DFT results

[r2SCAN+rVV10] unsupported (112) nanosheet comprising 8 cationic layers of t-Hf0.5Zr0.5O2 (P42/nmc), indices based on a 3.6 × 3.6 × 5.2 Å unit cell, alternating Hf/Zr layers, 1 NH substituted for O per 37 Å² on each side (remark: not checked against measurements; it may have no barrier to the lower form; sensitive to the arrangement of H; only metastable): effective coordination number (ECoN) of cation layer 1 from the higher-vacuum-level surface = 5.6, effective coordination number (ECoN) of cation layer 2 from the higher-vacuum-level surface = 6.1, effective coordination number (ECoN) of cation layer 3 from the higher-vacuum-level surface = 7.2, effective coordination number (ECoN) of cation layer 4 from the higher-vacuum-level surface = 6.3, effective coordination number (ECoN) of cation layer 5 from the higher-vacuum-level surface = 6.6, effective coordination number (ECoN) of cation layer 6 from the higher-vacuum-level surface = 6.9
[r2SCAN+rVV10] unsupported (101) nanosheet comprising 5 cationic layers of t-HfO2 (P42/nmc), clean surfaces, biaxial strain ε = -1.5%, indices of the 3.6 × 3.6 × 5.2 Å bulk cell (remark: not checked against measurements): effective co-ordination number of cation layer 1, counting inwards from each face and averaging the two = 6.5, effective co-ordination number of cation layer 2, counting inwards from each face and averaging the two = 7.3, effective co-ordination number of cation layer 3, counting inwards from each face and averaging the two = 7.1
[r2SCAN+rVV10] m-ZrO2 (111) slab in vacuum (P21/c, 3 cation layers), before adsorption (remark: not checked against measurements): effective co-ordination number of cation layer 1, counting inwards from each face and averaging the two = 5.5, effective co-ordination number of cation layer 2, counting inwards from each face and averaging the two = 6.7